Simulation summary

We ran HISS on a (100) slab of Sc₂Au₂Zn₃ intermetallic (slab thickness of about 9 Å, surface indexed in the ordered cell) and found that its work function φ is 3.7 eV.